Calculated properties

r2SCAN run on Ag1 Ca1 Ga2 Mg1 (space group I-4m2, no. 119) finished: reflectance (450 nm) = 57 %, reflectance (550 nm) = 59 %, reflectance (633 nm) = 55 %, reflectance (650 nm) = 55 %
r²SCAN+rVV10 run on Ge3 Se2 Te1 Y6 (space group C2/m, no. 12) finished: reflectance (450 nm) = 34 %, reflectance (550 nm) = 34 %, reflectance (633 nm) = 38 %, reflectance (650 nm) = 39 %
r2SCAN run on Al2 In1 Pt9 (space group P4/mmm, no. 123) finished: reflectance (450 nm) = 66 %, reflectance (550 nm) = 63 %, reflectance (633 nm) = 61 %, reflectance (650 nm) = 61 %
r2SCAN run on Au5 Pd6 Pt1 (space group Cmmm, no. 65) finished: reflectance (450 nm) = 54 %, reflectance (550 nm) = 61 %, reflectance (633 nm) = 65 %, reflectance (650 nm) = 66 %
r2SCAN run on Rh6 Ru1 Ti1 (space group P4/mmm, no. 123) finished: reflectance (450 nm) = 73 %, reflectance (550 nm) = 74 %, reflectance (633 nm) = 74 %, reflectance (650 nm) = 73 %
r2SCAN run on Mg3 Pd4 Sn1 (space group I4/mmm, no. 139) finished: reflectance (450 nm) = 32 %, reflectance (550 nm) = 53 %, reflectance (633 nm) = 72 %, reflectance (650 nm) = 75 %
r2SCAN run on ThCr2Si2-type SrCo2P2 (space group I4/mmm, no. 139) finished: reflectance (450 nm) = 35 %, reflectance (550 nm) = 42 %, reflectance (633 nm) = 43 %, reflectance (650 nm) = 45 %
r2SCAN run on Ag1 Ga2 Zn6 (space group Immm, no. 71) finished: reflectance (450 nm) = 74 %, reflectance (550 nm) = 73 %, reflectance (633 nm) = 70 %, reflectance (650 nm) = 70 %
r2SCAN run on Ag5 Sn1 Sr6 (space group Cmmm, no. 65) finished: reflectance (450 nm) = 43 %, reflectance (550 nm) = 49 %, reflectance (633 nm) = 54 %, reflectance (650 nm) = 55 %
r2SCAN run on Ga2 Ti3 W1 (space group P4/mmm, no. 123) finished: reflectance (450 nm) = 52 %, reflectance (550 nm) = 56 %, reflectance (633 nm) = 55 %, reflectance (650 nm) = 55 %
r2SCAN run on Bi1 In4 Sn1 (space group Pmmn, no. 59) finished: reflectance (450 nm) = 83 %, reflectance (550 nm) = 82 %, reflectance (633 nm) = 84 %, reflectance (650 nm) = 84 %
r2SCAN run on Co2 Ge2 Sm1 (space group I4/mmm, no. 139) finished: reflectance (450 nm) = 41 %, reflectance (550 nm) = 43 %, reflectance (633 nm) = 44 %, reflectance (650 nm) = 45 %
r2SCAN run on C5 Ta4 W1 (space group R-3m, no. 166) finished: reflectance (450 nm) = 38 %, reflectance (550 nm) = 63 %, reflectance (633 nm) = 71 %, reflectance (650 nm) = 73 %
r2SCAN run on TiAuZn (space group P-62m) finished: reflectance (450 nm) = 53 %, reflectance (550 nm) = 59 %, reflectance (633 nm) = 60 %, reflectance (650 nm) = 60 %
r2SCAN run on IrCu3 (space group R-3m) finished: reflectance (450 nm) = 60 %, reflectance (550 nm) = 66 %, reflectance (633 nm) = 69 %, reflectance (650 nm) = 68 %
r2SCAN run on Ti2Pt9Zn (space group P4/mmm) finished: reflectance (450 nm) = 63 %, reflectance (550 nm) = 65 %, reflectance (633 nm) = 62 %, reflectance (650 nm) = 62 %
r²SCAN+rVV10 run on Au4 Bi3 Sb1 (space group Pm-3m, no. 221) finished: reflectance (450 nm) = 83 %, reflectance (550 nm) = 80 %, reflectance (633 nm) = 75 %, reflectance (650 nm) = 75 %
r²SCAN+rVV10 run on Sr2PdSb3 (space group Pmm2) finished: reflectance (450 nm) = 45 %, reflectance (550 nm) = 46 %, reflectance (633 nm) = 46 %, reflectance (650 nm) = 45 %
r2SCAN run on Au1 Ni1 Pt2 (space group P4mm, no. 99) finished: reflectance (450 nm) = 61 %, reflectance (550 nm) = 68 %, reflectance (633 nm) = 72 %, reflectance (650 nm) = 72 %
r2SCAN run on Co1 Mn1 Ti1 V1 (space group P4mm, no. 99) finished: reflectance (450 nm) = 60 %, reflectance (550 nm) = 60 %, reflectance (633 nm) = 60 %, reflectance (650 nm) = 59 %
r2SCAN run on Ca1 In1 Rh1 (space group P-62m, no. 189) finished: reflectance (450 nm) = 60 %, reflectance (550 nm) = 59 %, reflectance (633 nm) = 63 %, reflectance (650 nm) = 63 %
r2SCAN run on VIr4Ga3 (space group I4/mmm) finished: reflectance (450 nm) = 57 %, reflectance (550 nm) = 62 %, reflectance (633 nm) = 60 %, reflectance (650 nm) = 59 %
r2SCAN run on Si1 Ti2 Zn5 (space group Pbam, no. 55) finished: reflectance (450 nm) = 47 %, reflectance (550 nm) = 50 %, reflectance (633 nm) = 50 %, reflectance (650 nm) = 50 %
r2SCAN run on Mg2 Pd5 Pt1 (space group Pbam, no. 55) finished: reflectance (450 nm) = 59 %, reflectance (550 nm) = 60 %, reflectance (633 nm) = 59 %, reflectance (650 nm) = 60 %
r2SCAN run on Al1 Si2 Th2 (space group Immm, no. 71) finished: reflectance (450 nm) = 58 %, reflectance (550 nm) = 58 %, reflectance (633 nm) = 59 %, reflectance (650 nm) = 59 %
r2SCAN run on Pd4B (space group C2/c) finished: reflectance (450 nm) = 51 %, reflectance (550 nm) = 58 %, reflectance (633 nm) = 62 %, reflectance (650 nm) = 62 %
r2SCAN run on Au1 Zn2 Zr1 (space group F-43m, no. 216) finished: reflectance (450 nm) = 47 %, reflectance (550 nm) = 45 %, reflectance (633 nm) = 53 %, reflectance (650 nm) = 54 %
r2SCAN run on Ga6 Ir7 Sc4 (space group Im-3m, no. 229) finished: reflectance (450 nm) = 60 %, reflectance (550 nm) = 48 %, reflectance (633 nm) = 40 %, reflectance (650 nm) = 39 %
r2SCAN run on B2 Pr1 Rh3 (space group P6/mmm, no. 191) finished: reflectance (450 nm) = 45 %, reflectance (550 nm) = 50 %, reflectance (633 nm) = 58 %, reflectance (650 nm) = 59 %
r²SCAN+rVV10 run on As3 La6 P2 S1 (space group C2/m, no. 12) finished: reflectance (450 nm) = 30 %, reflectance (550 nm) = 30 %, reflectance (633 nm) = 32 %, reflectance (650 nm) = 32 %
r2SCAN run on Ni1 Pt2 Se4 (space group Fd-3m, no. 227) finished: reflectance (450 nm) = 27 %, reflectance (550 nm) = 58 %, reflectance (633 nm) = 62 %, reflectance (650 nm) = 61 %
r²SCAN+rVV10 run on 2H-NbSe2 finished: reflectance (450 nm) = 38 %, reflectance (550 nm) = 34 %, reflectance (633 nm) = 31 %, reflectance (650 nm) = 31 %